First-principles data

Within DFT-HSE06, oxygen vacancy near the a-La2O3/a-SiO2 interface (2.4 Å into the amorphous La2O3 from interface 1, at a site bonded to 3 La) (remark: one site in one model; the glass itself may hold the carrier; this method missed its lab check; includes rebonding) is found to have a vertical charge transition level above the VBM of amorphous La2O3 (charge +1 → 0) of 4.58 eV, a lattice relaxation energy following the vertical +1 → 0 transition of 0.70 eV, a vertical charge transition level above the VBM of amorphous La2O3 (charge 0 → +1) of 3.13 eV, a lattice relaxation energy following the vertical 0 → +1 transition of 0.74 eV and a configuration coordinate displacement ΔQ for the +1/0 transition of 5.2 amu^½ Å.